DFT results

Calculations on Ir2Cu3 (R-3m) with r2SCAN meta-GGA yield an Ir-site Vzz of 4.48 ×10²¹ V/m², a η of the EFG at Ir of 0.00, a magnitude of e²qQ/h at the Ir site of 88.4 MHz and a highest NQR transition frequency for Ir of 44.2 MHz. Calculations on tetragonal Au2S (P4/nmm, #129) with r2SCAN+rVV10 yield an Au-site Vzz of -30.4 ×10²¹ V/m², a η of the EFG at Au of 0.71, a magnitude of e²qQ/h at the Au site of 402 MHz and a highest NQR transition frequency for Au of 217 MHz. With r2SCAN meta-GGA, we obtain for tetragonal BaSr2Pt2 (P4/mbm, #127) a Pt-site Vzz of -19.0 ×10²¹ V/m² and a η of the EFG at Pt of 0.95. With r2SCAN meta-GGA, we obtain for orthorhombic Ca2RhIrSi2 (Ibam, #72) an Ir-site Vzz of 5.76 ×10²¹ V/m², a η of the EFG at Ir of 0.37, a magnitude of e²qQ/h at the Ir site of 114 MHz and a highest NQR transition frequency for Ir of 58.1 MHz.